First-principles data

Task: estimate the PBEsol result for CoNi5 [P4/mmm].
Answer: elastic constant C13 181.4 GPa, elastic constant C33 334.2 GPa, elastic constant C44 156.8 GPa, largest spin moment on one atom 1.719 μB, Poisson's ratio (Hill average) 0.287 and longitudinal speed of sound in a polycrystal 6.438 km/s